Computed values

formula  space group  system  method  remark  result  experimental value
tetragonal MnFe3Co3Pt  P4mm, #99  -  DFT (PBEsol)  not the ground state; without LO-TO splitting  highest phonon wavenumber at q = 0 (without LO–TO splitting) 318 cm^-1  -
tetragonal Ca3YPt4  I4/mmm, #139  +1.5% uniaxial strain along [001], other dimensions held  DFT (PBEsol)  -  average DOS within approximately ±0.2 eV of the Fermi level 0.313 states/eV per atom; E(ε) − E(0) 1.892 meV/atom; uniaxial stress (tension positive) 1.943 GPa  -
ScGaAl2N4  P1  -  r2SCAN meta-GGA  -  formation energy per atom -1.4 eV atom⁻¹  -
hexagonal Fe3Ni  P63/mmc, #194  at 8 GPa  CHGNet 0.3.0 (machine-learned potential)  -  atomic volume 10 A^3/atom  -
cubic K2HfRuO6  Fm-3m, #225  -  DFT (PBEsol)  doubtful  bulk modulus 178 GPa  -
CdSe  R-3m  -  GLLB-SC  -  conduction-band effective mass 0.12 m_0  CdSe (wurtzite, P63mc): electron mass = 0.13 m_e (300 K)
CrAs2  Pnnm  -  DFT (PBEsol)  not the ground state  magnetic moment per atom 0.7 Bohr magnetons per atom  -
trigonal Sn2Pt3S4Se6  P3m1, #156  -  rev-vdW-DF2  -  average DOS within approximately ±0.4 eV of the Fermi level 0.199 states/eV per atom  -
monoclinic C18H10Cl2N2O4  P21/c, #14  at 1.5 GPa  N12-SX  -  computed E_gap 0.0 eV  -
orthorhombic AuHg2InS4  Pmn21, #31  -  LMBJ  -  computed direct band gap 1.635 eV  -
orthorhombic Sr4TiRuO8  Cmmm, #65  -  LAK  doubtful: it includes the strain energy of another functional's geometry  formation energy per atom -2.9 eV atom⁻¹  -
rhombohedral OsBi6O12  R-3, #148  at 4 GPa  MACE-MPA-0 (machine-learned potential)  -  atomic volume 15 A^3/atom  -
tetragonal SnPb4S2Te3  I4mm, #107  +1.6% biaxial strain in the (001) plane  vdW-DF  -  computed E_gap 0.3 eV  -
trigonal Cr4Zn2CS  P-3m1, #164  -  BLYP  not the ground state; doubtful: it includes the strain energy of another functional's geometry  formation energy per atom 0.1 eV atom⁻¹  -
trigonal CdPtF6  P-31c, #163  -  DFT (PBEsol)  -  C33 62.32 GPa; C44 26.98 GPa; ν (Hill average) 0.289; longitudinal wave speed cL in a polycrystal 2.865 km/s; transverse acoustic velocity vT in polycrystalline form 1.559 km/s; Debye temperature ΘD from the average sound velocity 215.6 K  -
tetragonal Sr4CuAuBi2  P4/mmm, #123  -  PBEsol+D3(BJ)  -  atomic volume 29 A^3/atom  -
tetragonal TmBi2O4Cl  P4/mmm, #123  -  LDA+U  -  maximum atom-resolved spin moment 1.946 μB  -
hexagonal Mo2In2C  P63/mmc, #194  -  r2SCAN meta-GGA  -  average DOS within approximately ±0.2 eV of the Fermi level 0.469 states/eV per atom  -
tetragonal LuFeNSe  P4/mmm, #123  -  DFT (PBEsol)  not the ground state  C12 125.3 GPa; C13 34.30 GPa; C33 169.9 GPa; C44 28.78 GPa; maximum atom-resolved spin moment 2.752 μB; ν (Hill average) 0.281  -
rhombohedral AlB6N7  R3, #146  -  DFT (PBEsol)  -  computed E_gap 3.8 eV  -
rhombohedral Ti8SiC3  R-3m, #166  +1.2% biaxial strain in the (10-10) plane  PET-OMat-S (machine-learned potential)  -  E(ε) − E(0) 2.096 meV/atom; mean in-plane stress (negative in compression) 1.817 GPa  -
cubic Li2CaGe  Fm-3m, #225  -  vdW-DF-C09  -  ν (Hill average) 0.175; longitudinal wave speed cL in a polycrystal 5.450 km/s; transverse acoustic velocity vT in polycrystalline form 3.421 km/s; Debye temperature ΘD from the average sound velocity 430.3 K  -
C22H12Se2  P1  -  HSE06+D3(BJ)  doubtful  conduction-band effective mass 1.90 m_0  -
rhombohedral NaZn4As3  R-3m, #166  +1.6% uniaxial strain along [11-20], other dimensions held  HSE06 hybrid DFT  -  computed E_gap 0.7 eV  -
Sr2Au4AgSn3  P-4m2  +1% biaxial strain in the (001) plane  HSE06 hybrid DFT  -  atomic volume 25 A^3/atom  -
orthorhombic W5Ge  Cmmm, #65  -  BEEF-vdW  -  atomic volume 16 A^3/atom  -
orthorhombic Ti3NbMn4  Pmmm, #47  -  r2SCAN meta-GGA  -  average DOS within approximately ±0.2 eV of the Fermi level 0.919 states/eV per atom  -
trigonal Ga5AlN2Sb4  P3m1, #156  on the lattice of Ga5AlN2As4  r2SCAN meta-GGA  -  computed E_gap 0.0 eV  -
trigonal Ti2TaV3C4  P-3m1, #164  at 12 GPa  r2SCAN meta-GGA  -  average DOS within approximately ±0.2 eV of the Fermi level 0.430 states/eV per atom; spin polarization ratio near the Fermi energy 13.66 %; maximum atom-resolved spin moment 0.749 μB  -
rhombohedral ZrNb2MoB4  R-3m, #166  -  PET-OMAD-S (machine-learned potential)  -  bulk modulus 197 GPa  -
hexagonal NbMo3Co3  P-6m2, #187  -2.25% uniaxial strain along [11-20]  AM05  -  average DOS within approximately ±0.2 eV of the Fermi level 0.987 states/eV per atom  -
Mg2LiAlTe4  I-42m  -  HSE06 hybrid DFT  -  atomic volume 32 A^3/atom  -